Calculated properties

hexagonal yttrium disilicide, neutral vacant Y site (Va_{Y}), supercell of 24 atoms
functional: PW91
density of states within about 0.4 eV of the Fermi energy: 0.516 states/eV per atom

TaMoS2Se2 (P-6m2), Bi substituting for S, 1 in 8
functional: PBE+D3(BJ)
density of states within about 0.4 eV of the Fermi energy: 0.310 states/eV per atom

MoWTa2S8 (#1), P substituting for S (P_{S}) (site 2 of 8), 1 of 16 replaced
functional: PBE+D3(BJ)
density of states within about 0.4 eV of the Fermi energy: 0.468 states/eV per atom

AgCo2Ta (#123), vanadium substituting for Ta, doped with 25% vanadium
functional: DFT-PBEsol
density of states within about 0.4 eV of the Fermi energy: 0.648 states/eV per atom

LaTe3, neutral Te vacancy (4-fold site) in a sheet, 32-atom cell
functional: DFT (r2SCAN)
density of states within about 0.4 eV of the Fermi energy: 0.500 states/eV per atom

AuW (#221)
functional: DFT (LDA)
density of states within about 0.4 eV of the Fermi energy: 1.177 states/eV per atom

Al2CuNi (#8), Fe substituting for Cu (Fe_{Cu}), doped with 25% iron
functional: optB86b-vdW
density of states within about 0.4 eV of the Fermi energy: 0.357 states/eV per atom
spin polarization around the Fermi energy: -12.88 %
total spin moment per cell: 0.864 Bohr magnetons
largest single-site spin moment (m_max): 1.047 Bohr magnetons

Pt4GeSi3 (#26), neutral vacant Si site (Va_{Si}) (site 2 of 3), supercell of 32 atoms
functional: LAK
density of states within about 0.4 eV of the Fermi energy: 0.218 states/eV per atom

tetragonal zirconium trialuminide, neutral vacant Al site (Va_{Al}) (site 1 of 3), supercell of 40 atoms
functional: DFT (r2SCAN)
density of states within about 0.4 eV of the Fermi energy: 0.304 states/eV per atom

PtCuAl4 (Cmme)
functional: DFT (r2SCAN)
density of states within about 0.4 eV of the Fermi energy: 0.375 states/eV per atom

NbTa5Co2S12 (#150)
functional: DFT-PBEsol
density of states within about 0.4 eV of the Fermi energy: 0.483 states/eV per atom
enthalpy of mixing ΔH_mix from the P6322 end members CoTa3S6 and CoNb3S6: -1.275 meV per atom

sudovikovite (platinum diselenide), In substituting for Pt (In_{Pt}), (0001)-oriented, in-plane biaxial strain of +2.4%, 1 of 9 sites doped
functional: GFN1-xTB (tight binding)
density of states within about 0.4 eV of the Fermi energy: 0.319 states/eV per atom